Calculated properties

[DFT-r2SCAN] Sc3Au2Hg in P4/mmm: average volume per atom = 20.0 A^3/atom
[DFT-PBEsol] V2Pd3Pt3 in Pmmm, No. 47: average volume per atom = 14.2 A^3/atom